Q: What does mBEEF give for Au6 Ba2 Ge1 Si1 (P4mm)?
A: The mean density of states in a window of roughly ±0.2 eV centred on E_F is 0.466 states/eV per atom.